First-principles data

HISS gives a Si vacancy with added H near the interface of amorphous SiO2 on amorphous InGaZnO4 (1.8 Å into the amorphous SiO2 from interface 1) (remark: one site in one model; one charge is only metastable; the passivant doesn't stay bonded at the defect; the defect moves or rebonds away from this site; includes a wider rearrangement of the stack; an unsure charge correction; the same calculation in HSE06 missed its lab check) a thermodynamic transition level ε(-1/-2) relative to the valence band maximum of amorphous InGaZnO<sub>4</sub> of 3.67 eV. DFT-r2SCAN predicts that an O vacancy with added Se near the interface of amorphous Al2O3 on amorphous InGaZnO4 (0.2 Å into the amorphous InGaZnO4 from interface 1) (remark: one site in one model; one charge is only metastable; the glass itself may hold the carrier; includes a wider rearrangement of the stack; its depth differs with its charge; the same calculation in HSE06 missed its lab check) has a thermodynamic transition level ε(+2/+1) relative to the valence band maximum of amorphous InGaZnO<sub>4</sub> of 1.82 eV. HISS gives C_O point defect close to the interface of amorphous HfO<sub>2</sub> on amorphous InGaZnO<sub>4</sub> (z = 6.7 Å into amorphous InGaZnO<sub>4</sub>, with z = 0 at interface 1) (remark: one site in one model; one charge is only metastable; the glass itself may hold the carrier; includes a wider rearrangement of the stack; an unsure charge correction; the same calculation in HSE06 missed its lab check) a thermodynamic transition level ε(+6/+4) relative to the valence band maximum of amorphous InGaZnO<sub>4</sub> of 4.50 eV and a thermodynamic transition level ε(+6/+2) relative to the valence band maximum of amorphous InGaZnO<sub>4</sub> of 3.71 eV.